Simulation summary

Calculations on a Ga atom (with a share of the trapped electrons; neighbours O at 1.88, 1.93 and 1.95 Å; nearest metal Zn at 2.55 Å; 1.63 Å from the defect) at an O vacancy (charge 0; the missing O was bonded to 1 In, 1 Ga and 2 Zn; nearest metals Ga at 1.6 Å, Zn at 1.8 Å, In at 2.2 Å, Zn at 2.6 Å and Ga at 3.5 Å) in amorphous InGaZnO4 of low density (5.53 g/cm³) with r2SCAN (remark: not checked against measurements; a learned potential made the glass; with the core hole its sign may differ) yield an initial-state Ga 1s binding-energy shift (relative to its element's mean in the defect-free film) of 0.12 eV and an initial-state Ga 1s binding-energy shift (relative to the same atom without the defect) of 0.09 eV.